{"formula": "AgHgGe₂O₆", "sg": "C2/c", "xc": "r²SCAN", "silver electric field gradient (EFG) asymmetry parameter": 0.08, "mercury electric field gradient (V_zz) [×10²¹ V/m²]": -50.5, "mercury electric field gradient (EFG) asymmetry parameter": 0.05, "Hg quadrupolar coupling magnitude [MHz]": 472, "highest pure quadrupole resonance frequency of mercury [MHz]": 236}